Computed values

Compound, Space group, System, Functional, Calculated bandgap energy [eV]
LaZnPb, "P63mc, no. 186", -, MN12-SX, 0.00
NaBi2TaO6, "R3, no. 146", ordered R3 structure with 29% unlike-atom pairs, HSEsol, 3.53